Calculated properties

Compound & Space group & Method & Volume [Å³/atom] \\
\hline
ordered Zr$_{0.75}$Ti$_{0.25}$S$_{2}$ & R$\bar{3}$m & HSE06+D3 & 22.8 \\